Computed values

Crystal; Symmetry; Case; Method; Surface energy σ [J m-2]
triclinic (N₂O)(SO₂F₂)₂; P1, No. 1; (013) surface; r2SCAN+rVV10; 0.12
tetragonal TiMnFe₂Ni₄Sb₄; P4̄2m, No. 111; (111) surface; r2SCAN; 1.43
triclinic MnGa₃Nb₁₁WO₃₆; P1, No. 1; (110) surface; r2SCAN; 0.92
hexagonal LuHgHf₂N₂; P6₃/mmc, No. 194; (202̄1) surface; r2SCAN; 1.73